Calculated properties

| Formula | Symmetry | Case | Functional | Result | observed |
|---|---|---|---|---|---|
| Rb₂TeO₄ | I4̄2m, no. 121 | - | r²SCAN+D3(BJ)-ATM | lowest optical phonon at the zone centre (negative if imaginary) 40.71 cm⁻¹; mean electronic relative permittivity 2.029; long-wavelength refractive index (mean over directions) 1.425; birefringence (extraordinary less ordinary index) -0.009 | - |
| Hg₃As₂I₂ | C2/m, no. 12 | at 2 gigapascals | rVV10 | lowest optical phonon at the zone centre (negative if imaginary) 25.39 cm⁻¹ | - |
| ordered In₀.₅GaAl₀.₅NP | Pm, no. 6 | - | DFT (PBEsol) | lowest optical phonon at the zone centre (negative if imaginary) 67.78 cm⁻¹ | - |
| AlSb | F4̄3m, no. 216 | -1.5% biaxial strain parallel to (110) | DFT (r2SCAN) | lowest optical phonon at the zone centre (negative if imaginary) 318.9 cm⁻¹; mean electronic relative permittivity 10.11; long-wavelength refractive index (mean over directions) 3.179 | unstrained AlSb (F-43m): refractive index = 3.1 (at 10000 nm, 300 K, transmission and reflectance); unstrained AlSb (cubic, F-43m): electronic permittivity = 10.24 |